Simulation summary

Compound  Space group  Functional  Remark  Formation energy [eV/atom]
LiNbOsSi  F-43m  RPA@r2SCAN  -  -0.46
W3Zn  Pm-3n  GGA-PBEsol  -  0.18
InGa5N4As2  P1  r²SCAN  -  -0.29
rhombohedral MgPb3SnS5  R3m  GGA-PBEsol  -  -0.69
tetragonal Os4Al3Si  P4/mmm  GGA-PBEsol  -  -0.40
monoclinic CuCdAlS3  Cm  PET-OMAD-S (machine-learned potential)  -  -0.75
LiTlMoF6  P312  r2SCAN+rVV10  -  -2.65
tetragonal YAu2Ge2  I4/mmm  r²SCAN  -  -0.49
trigonal Mg2CdZn3Se6  P3m1  BLYP  -  -1.00
rhombohedral Sc4Ir2Pt  R-3m  HSE  -  -1.15
LaAgZnGa2  I-4m2  GGA-PBEsol  -  -0.50
monoclinic Ta3NbAsN3  Cm  r2SCAN+SOC  doubtful: it includes the strain energy of another functional's geometry  -0.84